Computed values

## MgO<sub>2</sub>Zn (space group Pmc2<sub>1</sub>), Cl<sub>O</sub>, ordered alloy, 2a site coordinated by 2 Mg and 2 Zn at an average distance of 1.98 Å
DD-RSH-CAM results
remark: a further charge may be stable; this method missed its lab check
highest stable charge: 1 e
lowest stable charge: 0.00 e

## Si(NH<sub>2</sub>)<sub>2</sub>(OH)-NHSiH<sub>3</sub> + H<sub>3</sub>O⁺ acid hydrolysis reaction in water (Si–N cleavage, silicon nitride cluster model), 1 M etchant, 4 more waters treated explicitly, associative channel
r2SCAN-D4/SMD//B3LYP-D4 results
remark: this method missed its lab check; the change with temperature is unreliable; probably overstates the barrier, as another protonated group would leave first; ωB97M-V's Si-N barriers are far below those from measured etch rates
log10 of the Eyring rate per bond in s⁻¹ (80 °C, 1 mol/L of etchant): 5.0
log10 of the Eyring rate per bond in s⁻¹ (160 °C, 1 mol/L of etchant): 6.3

## N on Si's site with added H near the interface of nitrided SiO2 on Si(001), 4.2 Å from interface 1 on the Si side
r²SCAN results
remark: one site in one model; not checked against measurements
passivation reaction energy (negative if exothermic) exchanging atoms with H2 molecules (Fermi level at mid-gap of Si): -0.85 eV

## carbon-doped AlAs (F-43m) with a dopant concentration of 6.8×10²⁰ atoms/cm³ (3.12% of the arsenic replaced), periodic dopants in the neutral charge state, lattice vectors of the r2SCAN-relaxed undoped host, spin-orbit effects omitted
r²SCAN results
remark: the same calculation in HSE06 missed its lab check
optical effective mass (undoped host with as many holes in rigid bands): 0.552 m_e
unscreened plasma energy (undoped host with as many holes in rigid bands): 1.31 eV

## amorphous ternary oxide containing gallium and zinc in a mole ratio of 1 to 1, O atom (neighbours Ga at 1.84 Å (which has 4 O), Ga at 1.93 Å (5 O), Zn at 2.02 Å (4 O); 2.47 Å from the defect) at an O vacancy with one H 2.4 Å away (charge -1; as H on metal; the missing O was bonded to 1 Ga and 2 Zn; the metals nearest to the vacant site are Ga at 1.4 Å, Zn at 1.6 Å, Zn at 1.7 Å, Ga at 3.3 Å and Ga at 3.4 Å)
r²SCAN results
remark: such values missed their lab check; a learned potential made the glass; metals trap two of the electrons
quadrupole coupling C_Q of ¹⁷O: -4.73 MHz
field-gradient asymmetry η: 0.69

## InGaZnO<sub>4</sub> with an amorphous structure, reaction Zn-O + NH3 → Zn-NH2 + H-O of one molecule with one Zn-O bond, at one 1.97 Å bond picked for a low transition state, with the attacked Zn bonded to 5 O, and the leaving O to 2 Zn, 1 Ga and 1 In at angles of 91°, 104° and 148° to the bond
r2SCAN+rVV10 results
remark: not checked against measurements; a learned potential made the glass; other bonds change too; the search is unsure in glasses with a metal; includes a lasting rearrangement of the glass
energy of the molecule beside the bond before it reacts (relative to the free gas and the empty glass): -0.72 eV

## wurtzite GaN, nearest-neighbor Mg<sub>Ga</sub>–Cd<sub>Ga</sub> pair, ground-state configuration in each charge state
DD-r2SCAN results
remark: not checked against measurements
relaxation volume (charge 0): 11.9 Å³
slope of the formation energy with tensile biaxial strain in the (001) plane (charge 0): -276 meV/%
slope of the formation energy with tensile strain under uniaxial stress along [100] (charge 0, minimum over orientations): -129 meV/%
slope of the formation energy with tensile strain under uniaxial stress along [100] (charge 0, maximum over orientations): -75 meV/%

## amorphous In-Ga-Zn oxide (In:Ga:Zn = 3:1:2), Zn atom (neighbours O at 1.95, 1.96 and 1.96 Å; nearest metal Ga at 2.89 Å; 1.72 Å from the defect) at an O vacancy with one H 3.6 Å away (charge 0; as H on metal; the missing O was bonded to 3 In and 1 Ga; the metals nearest to the vacant site are Zn at 1.7 Å, Ga at 1.8 Å, In at 2.5 Å, Zn at 2.9 Å and Zn at 3.5 Å)
HSE06 on r2SCAN geometries results
remark: not checked against measurements; a learned potential made the glass; the isotropic part lacks core polarization; this form is never the stable one in HSE06
isotropic ⁶⁷Zn hyperfine coupling: 164 MHz
principal ⁶⁷Zn hyperfine value (smallest in size): 155 MHz
principal ⁶⁷Zn hyperfine value (middle in size): 156 MHz
principal ⁶⁷Zn hyperfine value (largest in size): 181 MHz

## polar orthorhombic (Pca21) ZrO2 with La on 3.12% of the cation sites and V on 3.12% of the cation sites, stress-free, one quasi-random Zr30LaVO64 cell, uniform polarization reversal through the tetragonal structure
HSE06 on r2SCAN+rVV10 geometries results
remark: not checked against measurements
switching barrier: 18.8 meV per formula unit

## zinc-blende SZn (space group F-43m), Br<sub>S</sub>, Δμ<sub>i</sub> = 0 for all elements, relative to the elemental phases
r2SCAN with HSE06 band edges results
remark: not checked against measurements
formation energy with Fermi level in mid gap: 0.65 eV
most stable charge with Fermi level in mid gap: 1 e

## amorphous phase of In-Ga-Zn-O with 1:2:1 cation stoichiometry, O atom (bonded to 3 In and 1 Ga at 1.86 to 2.29 Å), quenched, defect-free, sample ID 8
r²SCAN results
remark: such values missed their lab check; a learned potential made the glass
quadrupole coupling C_Q of ¹⁷O: 1.71 MHz
field-gradient asymmetry η: 0.14

## gaseous SiHI2, name: diiodosilyl radical
G0W0@ωB97X-D3(BJ)//ωB97X-D3(BJ) results
remark: not checked against measurements
binding energy of occupied level 13 (counted from the highest, with levels of like energy grouped): 22.1 eV

## alpha-quartz GeO<sub>2</sub> (space group P3<sub>1</sub>21), Al<sub>Ge</sub>, spin state with total moment 2 μB for defect charge +1 and 1 μB for defect charge 0, metastable form of the defect at charge 0
DD-r2SCAN results
transition level above valence band (+1/0): 1.87 eV
transition level below conduction band (+1/0): 5.95 eV

## Al/H co-substituted polar orthorhombic ZrO<sub>2</sub>, Al at 3.12% of the cation sublattice and H at 1.56% of the anion sublattice, zero external stress, random alloy modelled by one Zr<sub>31</sub>AlO<sub>63</sub>H SQS
HSE06 on r2SCAN+rVV10 geometries results
remark: not checked against measurements
calculated band gap (counting any defect levels): 5.3 eV

## the reaction (CH3)3CNH2* → CH3C(CH2)(CH3)NH2* + H* on Co(0001)
RPBE//rev-vdW-DF2 results
remark: not checked against measurements
reaction energy (each species adsorbed separately): 0.54 eV

## reaction Ni(EtCp)2(g) + H2(g) + 2 SiH4(g) → NiSi2(s) + 7 C2H4(g)
rev-vdW-DF2 results
remark: this method missed its lab check, putting depositions too far uphill
electronic reaction energy: -0.08 eV
reaction free energy with each gas at 1 bar (200 °C): -2.19 eV
reaction free energy with each gas at 1 bar (300 °C): -2.71 eV
reaction free energy with each gas at 1 bar (400 °C): -3.21 eV

## isolated Zr adatom on the clean (001) surface of tetragonal β-Mo<sub>2</sub>N-type W<sub>2</sub>N
rev-vdW-DF2 results
remark: the same calculation in r2SCAN+rVV10 missed its lab check on barriers; the surface is metastable, as it has a lower form
hopping diffusion barrier in the easiest direction: 0.940 eV

## an O vacancy near the interface of orthorhombic HfO2(100) on amorphous Al2O3, 2.1 Å into the orthorhombic HfO2 from interface 2, at a site bonded to 3 Hf
HSE results
remark: one site in one model; this method missed its lab check
vertical level above valence band of orthorhombic HfO2 (charge +1 to 0): 5.00 eV
relaxation energy after the vertical transition (charge +1 to 0): 1.05 eV
vertical level above valence band of orthorhombic HfO2 (charge 0 to +1): 2.88 eV
relaxation energy after the vertical transition (charge 0 to +1): 1.07 eV
mass-weighted displacement ΔQ between the charge states (+1/0): 3.5 amu^½ Å

## single Ru atom adsorbed on the Pt(111) surface at 1/4 ML I coverage
r2SCAN+rVV10 results
remark: this method missed its lab check on metal adatoms; the adatom is metastable, as it's lower once it enters or rearranges the surface; functionals disagree on its spin; the slab's magnetism may be an artefact; the added element's arrangement is assumed
adsorption energy from the free atom (negative if bound): -5.398 eV

## polar orthorhombic Hf<sub>0.5</sub>Zr<sub>0.5</sub>O<sub>2</sub> (space group Pca2_1) with 9.38% of the cations replaced by Sc and 9.38% by V, zero stress, single Hf<sub>13</sub>Zr<sub>13</sub>Sc<sub>3</sub>V<sub>3</sub>O<sub>64</sub> SQS, homogeneous polarization switching via the tetragonal phase
DFT-LDA results
remark: the same calculation in r2SCAN+rVV10 missed its lab check; real films switch at far lower fields
intrinsic coercive field from the path's steepest slope (forward): 21.4 MV/cm
intrinsic coercive field from the path's steepest slope (backward): 27.0 MV/cm

## solution-phase equilibrium [ScCl<sub>2</sub>(H<sub>2</sub>O)<sub>5</sub>]⁺ ⇄ [ScCl<sub>2</sub>(OH)(H<sub>2</sub>O)<sub>3</sub>] + H⁺ + H<sub>2</sub>O (solvent: water)
ωB97M-V/SMD//B3LYP-D4 with no outer waters and a literature proton hydration energy results
remark: this method missed its lab check; the method's mean absolute error on like measurements is 4.1 log units
pKa at 25 °C: -1.1
standard Gibbs energy of reaction at 25 °C: -6.1 kJ/mol

## glassy Ga<sub>2</sub>O<sub>3</sub>, O atom (bonded to 3 Ga; 3.44 Å from the defect) at an O vacancy holding one H (charge -1; as H on metal; the missing O was bonded to 3 Ga; nearest metals Ga at 1.7 Å, Ga at 1.9 Å, Ga at 2.1 Å, Ga at 3.1 Å and Ga at 3.3 Å)
r²SCAN results
remark: not checked against measurements; a learned potential made the glass; metals trap two of the electrons; includes a lasting rearrangement of the glass; without the cell's charged background, about 0.2 eV higher per unit of positive charge; with the core hole its sign may differ
initial-state O 1s binding-energy shift (relative to its element's mean in the defect-free film): 0.24 eV
initial-state O 1s binding-energy shift (relative to the same atom without the defect): 0.01 eV

## gas-phase reaction SiH<sub>2</sub>ClOCH<sub>3</sub> + CH<sub>3</sub>OH → SiH<sub>2</sub>(OCH<sub>3</sub>)<sub>2</sub> + HCl
r2SCAN-D4//ωB97X-D3(BJ) results
remark: the same calculation in ωB97M-V missed its lab check on activation energies; part of the path wasn't followed, so the barrier may be higher
activation enthalpy at 298 K (from separated reactants, singlet path): 37.6 kJ/mol

## MgZnO<sub>2</sub>(Pmc21):Nb_Mg 6.25%, 1.3×10²¹ cm⁻³, non-SOC calculation, ordered alloy host at its undoped r2SCAN lattice constants, periodic neutral impurity array
LAK on r2SCAN geometries results
remark: the same calculation in HSE06 missed its lab check
calculated change in the band gap on doping (between the host-like band edges): 0.007 eV